Simulation summary

YHAt₂ (P6₃/mmc, no. 194) | r2SCAN + spin-orbit coupling | spin-orbit-induced spin splitting in the valence band 0.00 meV | valence-band spin-splitting constant 0.00 eV Å | spin splitting ΔCB 0.00 meV | conduction-band spin-splitting constant α 0.00 eV Å
RbTl₂LaCl₆ (R3, no. 146) | r2SCAN + spin-orbit coupling | spin-orbit-induced spin splitting in the valence band 0.00 meV | spin splitting ΔCB 120 meV | conduction-band spin-splitting constant α 0.53 eV Å
Ag₁₀Si₄O₁₃ (P1̄, no. 2) | r2SCAN + spin-orbit coupling | spin-orbit-induced spin splitting in the valence band 0.00 meV | valence-band spin-splitting constant 0.00 eV Å | spin splitting ΔCB 0.00 meV | conduction-band spin-splitting constant α 0.00 eV Å
CsAgAu₂Se₂ (C2/m, no. 12) | r2SCAN + spin-orbit coupling | spin-orbit-induced spin splitting in the valence band 0.00 meV | valence-band spin-splitting constant 0.00 eV Å | spin splitting ΔCB 0.00 meV | conduction-band spin-splitting constant α 0.00 eV Å
Cs₂Rb₂BeSb₂ (R3̄m, no. 166) | r2SCAN + spin-orbit coupling | spin-orbit-induced spin splitting in the valence band 0.00 meV | valence-band spin-splitting constant 0.00 eV Å | spin splitting ΔCB 0.00 meV | conduction-band spin-splitting constant α 0.00 eV Å
HfTe₄Cl₆ (P1̄, no. 2) | r2SCAN + spin-orbit coupling | spin-orbit-induced spin splitting in the valence band 0.00 meV | valence-band spin-splitting constant 0.00 eV Å | spin splitting ΔCB 0.00 meV | conduction-band spin-splitting constant α 0.00 eV Å
La₂PdO₂ (I4/mmm, no. 139) | r2SCAN + spin-orbit coupling | spin-orbit-induced spin splitting in the valence band 0.00 meV | valence-band spin-splitting constant 0.00 eV Å | spin splitting ΔCB 0.00 meV | conduction-band spin-splitting constant α 0.00 eV Å
C₂₆H₃₆Cd₂N₂Se₆ (P1̄, no. 2) | r2SCAN + spin-orbit coupling | spin-orbit-induced spin splitting in the valence band 0.00 meV | valence-band spin-splitting constant 0.00 eV Å | spin splitting ΔCB 0.00 meV | conduction-band spin-splitting constant α 0.00 eV Å
AgTaBr₆ (C2/m, no. 12) | r2SCAN + spin-orbit coupling | spin-orbit-induced spin splitting in the valence band 0.00 meV | valence-band spin-splitting constant 0.00 eV Å | spin splitting ΔCB 0.00 meV | conduction-band spin-splitting constant α 0.00 eV Å
Cs₃MoReO₈ (R3m, no. 160) | r2SCAN + spin-orbit coupling | spin-orbit-induced spin splitting in the valence band 12 meV | spin splitting ΔCB 22 meV | conduction-band spin-splitting constant α 0.14 eV Å
Ca₂Nb₂O₇ (C2/m, no. 12) | r2SCAN + spin-orbit coupling | spin-orbit-induced spin splitting in the valence band 0.00 meV | valence-band spin-splitting constant 0.00 eV Å | spin splitting ΔCB 0.00 meV | conduction-band spin-splitting constant α 0.00 eV Å
Ba₃P₂S₈ (R3̄m, no. 166) | r2SCAN + spin-orbit coupling | spin-orbit-induced spin splitting in the valence band 0.00 meV | valence-band spin-splitting constant 0.00 eV Å | spin splitting ΔCB 0.00 meV | conduction-band spin-splitting constant α 0.00 eV Å
Cs6AuI2Br3 (C2/m) | r2SCAN + spin-orbit coupling | spin-orbit-induced spin splitting in the valence band 0.00 meV | valence-band spin-splitting constant 0.00 eV Å | spin splitting ΔCB 0.00 meV | conduction-band spin-splitting constant α 0.00 eV Å
Cs₂Ce₂Se₅ (Cmce, no. 64) | r2SCAN + spin-orbit coupling | spin-orbit-induced spin splitting in the valence band 0.00 meV | valence-band spin-splitting constant 0.00 eV Å | spin splitting ΔCB 0.00 meV | conduction-band spin-splitting constant α 0.00 eV Å
TlCuHfSeS2 (Cmcm) | r2SCAN + spin-orbit coupling | spin-orbit-induced spin splitting in the valence band 0.00 meV | valence-band spin-splitting constant 0.00 eV Å | spin splitting ΔCB 0.00 meV | conduction-band spin-splitting constant α 0.00 eV Å
C15H12N2OS (P-1) | r2SCAN + spin-orbit coupling | spin-orbit-induced spin splitting in the valence band 0.00 meV | valence-band spin-splitting constant 0.00 eV Å | spin splitting ΔCB 0.00 meV | conduction-band spin-splitting constant α 0.00 eV Å
K2BiScTe4 (P2/m) | r2SCAN + spin-orbit coupling | spin-orbit-induced spin splitting in the valence band 0.00 meV | valence-band spin-splitting constant 0.00 eV Å | spin splitting ΔCB 0.00 meV | conduction-band spin-splitting constant α 0.00 eV Å
BaBON (P21/c) | r2SCAN + spin-orbit coupling | spin-orbit-induced spin splitting in the valence band 0.00 meV | valence-band spin-splitting constant 0.00 eV Å | spin splitting ΔCB 0.00 meV | conduction-band spin-splitting constant α 0.00 eV Å
C12H22N6O10 (P-1) | r2SCAN + spin-orbit coupling | spin-orbit-induced spin splitting in the valence band 0.00 meV | valence-band spin-splitting constant 0.00 eV Å | spin splitting ΔCB 0.00 meV | conduction-band spin-splitting constant α 0.00 eV Å
C₁₇H₂₀N₂ (P2₁, no. 4) | r2SCAN + spin-orbit coupling | spin-orbit-induced spin splitting in the valence band 0.00 meV | spin splitting ΔCB 0.00 meV
TlPdIO₆ (P312, no. 149) | r2SCAN + spin-orbit coupling | spin-orbit-induced spin splitting in the valence band 0.00 meV | spin splitting ΔCB 50 meV
Ni₂Sc₂O₇ (Fd3̄m, no. 227) | r2SCAN + spin-orbit coupling | spin-orbit-induced spin splitting in the valence band 0.00 meV | valence-band spin-splitting constant 0.00 eV Å | spin splitting ΔCB 0.00 meV | conduction-band spin-splitting constant α 0.00 eV Å
K6O(PO4)Cl (F-43m) | r2SCAN + spin-orbit coupling | spin-orbit-induced spin splitting in the valence band 0.00 meV | spin splitting ΔCB 0.00 meV
HfTi2O6 (C2/m) | r2SCAN + spin-orbit coupling | spin-orbit-induced spin splitting in the valence band 0.00 meV | valence-band spin-splitting constant 0.00 eV Å | spin splitting ΔCB 0.00 meV | conduction-band spin-splitting constant α 0.00 eV Å